Calculated properties

Crystal  Space group  Case  Method  Remark  Result
wurtzite AlN with Ca on 8.33% of the cation sites and Hf on 8.33% of the cation sites  -  (0001) film at -2% biaxial strain, one quasi-random Al40Ca4Hf4N48 cell, uniform polarization reversal through the layered hexagonal structure  r²SCAN+rVV10  not checked against measurements  switching barrier E_b 513.6 meV per formula unit; energy difference between the reversed and initial states at fixed dopant positions 18.5 meV per formula unit; half of the polarisation reversal 2P_s along the c-axis 133.4 μC cm⁻²
α-cristobalite SiO2(101) with 4.9 single silanols per nm²  -  band of the bend of OH bonded to Si (mixed with the Si-O stretch of OH bonded to Si; the higher in wavenumber of 2 such; one mode per cell) at the reacting site after the step O-HfI3* + H2S → O-HfI2(SH)* + HI (earlier: HfI4 binds at O-H and loses I as HI), 1.6 nm² cell  DFT-PBEsol  such values missed their lab check in r2SCAN+rVV10; the product may have lower forms  harmonic vibrational wavenumber ν̃ 1001 cm^-1
Pd_6 on hydroxylated monoclinic HfO2(-111) (2.3 terminal, 2.3 bridging OH per nm²)  -  unreacted with the surface  r²SCAN+rVV10  this method missed its lab check  flat-lying to heaped or upright conversion energy -1.29 eV
β-Si3N4(0001) terminated with 6.0 NH2 and 6.0 NH per nm², at an adsorbed HF coverage of 1.3 per nm²  -  reaction HF(g) → HF(surface, split or whole), 1.50 nm² cell  RPBE//r²SCAN+rVV10  not checked against measurements  mean differential reaction energy over the range from zero to this coverage -1.23 eV; mean ΔE_rxn from 0.7 nm⁻² up to this coverage -1.33 eV
amorphous oxide of In and Zn in the atomic ratio 1:3  -  Zn atom (bonded to 4 O; 3.46 Å from the defect) at an O vacancy with one H 2.1 Å away (charge -1; as H on metal; the missing O was bonded to 2 In and 2 Zn; the metals nearest to the vacant site are Zn at 1.7 Å, In at 2.0 Å, Zn at 2.3 Å, In at 2.6 Å and Zn at 2.6 Å)  HSE06 on r²SCAN geometries  such values missed their lab check; a learned potential made the glass; it may ionize in a larger cell; metals trap two of the electrons, and in HSE06 such forms are almost never as stable as charge +1  ⁶⁷Zn quadrupolar coupling constant C_Q 20.7 MHz
PdSi  Pnma  suspended 0.47 nm diameter [010]-oriented nanowire, 4 atoms per repeat, as Pd2Si2, 300 K, current along the wire  DFT-r2SCAN  not checked against measurements; gapped, so only thermal carriers conduct and the value is very unsure  Sharvin conductance 0.281 G₀; conductance per unit cross-section in the ballistic limit 0.127 ×10¹⁵ S/m²; (G_bal/A)/(G_bal/A)_bulk 0.259; ratio of electrical conductivity to that of the bulk for a common constant relaxation time 0.177
interstitial oxygen near the interface of SiO2 with Si0.75Ge0.25(001) pseudomorphically strained to Si  -  3.7 Å into the amorphous SiO2 from interface 2, bonded to 1 O + 1 Si at charge 0, bonded to 2 Si at charge -2, Fermi level at the VBM of Si0.75Ge0.25, against O2 molecules  DFT-HSE06  one site in one model; its depth differs with its charge; not checked against measurements  ΔE_f, charge state -1 1.39 eV
a rearranged form of bare monoclinic ZrO2(001), after replacing 0.9 O per nm² by 2 Br each  -  1.07 nm² cell  r²SCAN+rVV10  -  change in vacuum level on surface modification, aligned to the potential in the slab interior 0.34 eV
amorphous oxide of In and Ga in the atomic ratio 1:5  -  O atom (bonded to 1 In and 2 Ga at 1.82 to 2.13 Å) (the 2nd highest in coupling of 3 such), defect-free, quenched sample 8  r²SCAN with semicore states  such values missed their lab check; a learned potential made the glass  ¹⁷O C_Q 4.94 MHz
H at an interstitial site in amorphous In-Ga-Zn oxide (In:Ga:Zn = 1:1:4 at. ratio)  -  156-atom sample no. 5, Fermi level at the conduction band minimum, against ½H2  DD-PBE0  a learned potential made the glass; not checked against measurements  minimum formation energy across sites in the -1 charge state, excluding non-hydride configurations at -1 0.19 eV
reaction Co(iPr-dad)2* → Co(CH3CH(CH3)NCHCNCH(CH3)CH3)(iPr-dad)* + H* on Co/Si-terminated CoSi(100) precovered with 20.5 Co per nm²  -  1.56 nm² cell, iPr-dad: 1,4-diisopropyl-1,4-diazabutadiene  optB88-vdW//rev-vdW-DF2  the same calculation in rev-vdW-DF2 missed its lab check on clean surfaces' barriers; the surface itself rearranges; DFT didn't follow the whole path; it binds differently on the clean surface  E_TS(covered) − E_TS(clean), both relative to the gas phase -2.46 eV
amorphous oxide of In and Ga in the atomic ratio 2:1  -  Ga atom (bonded to 4 O; 3.86 Å from the defect) at an O vacancy (charge 0; the missing O was bonded to 2 In and 2 Ga; nearest metals In at 1.8 Å, Ga at 1.8 Å, In at 2.1 Å, Ga at 2.3 Å and Ga at 3.7 Å)  DFT-r2SCAN  not checked against measurements; a learned potential made the glass; with the core hole its sign may differ  initial-state Ga 1s core-level binding energy shift relative to the Ga average in the defect-free film 0.03 eV; ΔE_B(Ga 1s, initial state) with respect to the same site in the defect-free cell -0.03 eV
reaction 13/5 Ti5Si3(s) + SiH4(g) → 11/5 Ti5Si4(s) + 2 TiH2(s)  -  -  RPBE//rev-vdW-DF2  not checked against measurements  ΔE_rxn (electronic) -1.92 eV; Gibbs free energy change at 200 °C for gaseous reactants and products each at 1 bar -0.85 eV; Gibbs free energy change at 300 °C for gaseous reactants and products each at 1 bar -0.65 eV; Gibbs free energy change at 400 °C for gaseous reactants and products each at 1 bar -0.44 eV
slab of Si(110) whose top-layer atoms are each capped with one H  -  etch step H2O2(g) → H2O (near the surface, with no covalent bond to it) + O (on the site's own Si and its neighbour Si), with the surface's Si-Si (the named bond) parted (the first reaction of H2O2 near the Si-Si chain bond of (*Si)(*SiH)2SiH), 1.25 nm² cell  HSE06-D3(BJ)//r²SCAN+rVV10 with a ωB97M-V cluster correction  not checked against measurements  initial-state adsorption energy E_ad (negative for binding) -0.18 eV; product energy minus the sum of the isolated reactant energies -4.96 eV
amorphous oxide of Ga and Zn in the atomic ratio 1:5  -  Zn atom (neighbours O at 1.89, 1.92, 1.97 and 2.03 Å; nearest metal Zn at 2.81 Å), defect-free, quenched sample 3  LAK ΔSCF on r²SCAN geometries  not checked against measurements; a learned potential made the glass  Zn 2p BE shift vs. mean Zn BE of the defect-free film -0.70 eV
(100) surface of TiN, initially bare, with 8.4 oxygen atoms added per square nanometer  -  recoil ejection of TiO from the surface, kick along the outward normal to the group TiO as a whole with ligands that it shared with its neighbours, which has 1 Ti-N, 3 Ti-O and 1 O-Ti bonds to the surface and whose Ti lies 0.25 Å below the highest atom, 0.71 nm² cell at 0 K  r²SCAN molecular dynamics  not checked against measurements; the threshold for a recoil of one of its atoms alone could be quite different  recoil ejection threshold 15.9 eV; threshold recoil energy as a multiple of the removal energy without relaxation 1.01
decomposition of *HCOOH to *HCO and *OH on C2H5-modified Ru(0001) (C2H5 coverage 4.9 nm⁻²)  -  1.02 nm² cell  rev-vdW-DF2  this method missed its lab check on clean surfaces' barriers; the layer has a lower arrangement that the search missed; the search may have missed a lower arrangement of the layer  activation barrier relative to the adsorbed reactant 0.30 eV; reverse activation barrier from the separately adsorbed products 0.61 eV; E_TS(covered) − E_TS(clean), both relative to the gas phase 0.19 eV
In-Ga-Zn oxide (amorphous, 2:1:3 metal atomic ratio)  -  defect-free, quenched sample 7  r²SCAN ΔSCF  such values missed their lab check; a learned potential made the glass  Δ[E_B(O 1s) − E_B(In 3d)] (mean binding energies, relative to crystalline In2O3) 0.03 eV; average O 1s − Ga 2p core-level binding energy difference minus that of crystalline β-Ga2O3 -0.22 eV; Δ[E_B(O 1s) − E_B(Zn 2p)] (mean binding energies, relative to crystalline ZnO) -0.33 eV
ZrHfO4  Pc  C substitutional on O neighboring a W substitutional on Hf, an ordered alloy, in its lowest form at each charge  DFT-r2SCAN  its two charges lie on unlike sites or axes; not checked against measurements  E(0/-) - E_VBM 3.48 eV; shift per unit pressure of the (0/-1) defect level measured from the valence band edge, E_T − E_V 25 meV/GPa; shift per unit pressure of the (0/-1) trap depth measured from the conduction band edge, E_C − E_T -12 meV/GPa
the reaction CHCOH* → CHCO* + H* on Rh(100)  -  -  r²SCAN+rVV10//rev-vdW-DF2  not checked against measurements  reaction energy E_rxn, non-interacting separate adsorbates 0.11 eV
gaseous La(SiMe3)Cl2  -  name: dichloro(trimethylsilyl)lanthanum  ωB97X-D3(BJ)  -  La-Si internuclear distance 2.834 angstrom; central atom–ligand distance d(La–Cl) 2.614 angstrom; Cl–La–Cl angle 128 degrees; θ_min(Cl–La–Si) 114 degrees; widest Cl–La–Si angle 117 degrees
a-Al2O3 functionalized with OH at 7.2 groups/nm²  -  surface Al atom (bonded to 4 O; 3.0 Å below the adsorbate-free surface's top heavy atom) beside reacted Mo(NtBu)2(NMe2)2 (turned into C12H31MoN4 (with H from the slab, on O)), coverage 0.45 per nm²  HSE06 ΔSCF on r²SCAN+rVV10 geometries  its lab check passed, but had no case like this; one small patch, and a learned potential made the glass; the surface is metastable, as it has a lower form; other products may be lower  E_B(Al 2p3/2) − E_B(substrate Al 2p3/2) 0.15 eV
wurtzite GaN  P63mc  Cd substitutional on Ga neighboring a Ga-site vacancy, net spin 1 μB at charge +1 and 0 μB at charge 0  HSE06 + one-dimensional multiphonon theory  the same atoms are lower as another defect; from an extrapolated curve; such values missed their lab check badly, and real capture can be far faster  direct multiphonon hole capture cross-section at 300 K, charge state 0 2.8e-16 cm²; direct multiphonon hole capture cross-section at 150 K, charge state 0 2.5e-16 cm²; direct multiphonon hole capture cross-section at 450 K, charge state 0 3.9e-16 cm²; hole capture coefficient C_p at 300 K by direct multiphonon capture, initial charge state 0 2.8e-09 cm³/s; E_a of the hole-capture cross-section σ_p(T) around 300 K (initial charge state q = 0) 0.02 eV
slab of Ge(111) whose top-layer atoms are each capped with one H  -  etch step (*Ge)3Ge(NH2) + H2O(g) → (*Ge)2Ge(NH2)(OH) + *GeH (H2O breaking the Ge-Ge back bond), 1.25 nm² cell  HSE06-D3(BJ)//r²SCAN+rVV10 with a ωB97M-V cluster correction  r2SCAN+rVV10 missed its lab check on barriers  activation energy from the adsorbed state 2.30 eV; barrier height relative to the separated reactants 1.99 eV; backward activation energy E_a,b 1.22 eV
the gas-phase protolysis Al(CH3)3 + CH3SH → Al(CH3S)(CH3)2 + CH4  -  -  ωB97M-V//ωB97X-D3(BJ)  -  Eckart tunnelling factor κ at 100 °C for the highest TS 2.3; Eckart tunnelling factor κ at 200 °C for the highest TS 1.7; Eckart tunnelling factor κ at 300 °C for the highest TS 1.4; Eckart tunnelling factor κ at 400 °C for the highest TS 1.3
a-InGaZnO4 obtained at a quenching rate of 270 K ps⁻¹  -  O atom (bonded to 1 In, 1 Ga and 1 Zn; 2.74 Å from the defect) at two interstitial H from a split H2 (charge 0; as one H on metal and a hydroxyl; the metals nearest to either H are Zn at 1.7 Å, In at 2.1 Å, Zn at 2.5 Å, Zn at 2.5 Å and In at 2.7 Å)  HSE06 on r²SCAN geometries  such values missed their lab check; a learned potential made the glass  ¹⁷O C_Q 6.06 MHz
amorphous TiSi2O6 with one added Rh atom  -  charge 0, mean over cells  HSE06 on r²SCAN geometries  not checked against measurements; a learned potential made the glass  activation barrier for moving 10 Å from the ground-state site 1.22 eV
gas-phase conversion of Cu(acac) to Cu(SiH3)2(acac) by oxidative addition of Si2H6  -  acac: acetylacetonate  transition-state theory with Eckart tunneling on ωB97M-V//ωB97X-D3(BJ)  this method missed its lab check on rates; in ωB97M-V at 300 °C it's limited by collisions, so only an upper bound; overstated, as the saddle lies below the reactants; may be far slower at low pressure  log10 of the fraction of collisions leading to reaction at 100 °C (high-pressure limit) 0.0; log10 of the fraction of collisions leading to reaction at 200 °C (high-pressure limit) 0.0; log10 of the fraction of collisions leading to reaction at 300 °C (high-pressure limit) 0.0; log10 of the fraction of collisions leading to reaction at 400 °C (high-pressure limit) -0.1
Ir(acac)3* → Ir(CH3C(O)CC(CH3)O)(acac)2* + H* step on iridium (211) bearing 5.5 adsorbed NH per nm²  -  1.82 nm² cell, acac: acetylacetonate  optB88-vdW//rev-vdW-DF2  the same calculation in rev-vdW-DF2 missed its lab check on clean surfaces' barriers; the layer rearranges into a higher form than its reference, and a lower one may exist; the search may have missed a lower arrangement of the layer  activation barrier relative to the adsorbed reactant 0.95 eV; E_TS(covered) − E_TS(clean), both relative to the gas phase 2.07 eV
GaAs  F-43m  ordered alloy with Cd on 1 of 8 Ga sites, neutral Ga7CdAs8 cell of symmetry F-43m, in shear on (111) along [11-2], other stresses relaxed  DFT-r2SCAN  -  interatomic distance of the most elongated Ga-As neighbor pair at 38.5% applied shear strain 2.611 angstrom; interatomic distance of the most elongated Ga-As neighbor pair at 42% applied shear strain 2.632 angstrom; interatomic distance of the most elongated Ga-As neighbor pair at 45.5% applied shear strain 2.658 angstrom
amorphous Ta75Si25 with one added Zn atom  -  relaxed from the largest voids, mean over sites  DFT-r2SCAN  not checked against measurements; a learned potential made the glass  solution energy relative to bulk Zn 1.21 eV
SiCl4(a) → SiCl3(a) + Cl(a) on Si-terminated Mo3Si(110) predosed to a coverage of 8.9 C atoms/nm²  -  1.35 nm² cell  rev-vdW-DF2  this method missed its lab check on clean surfaces' barriers; the surface itself rearranges; may include a further rebuilding of the surface; a lower path may have been missed  activation barrier relative to the adsorbed reactant 0.51 eV; E_TS − E(gas-phase reactant) 0.07 eV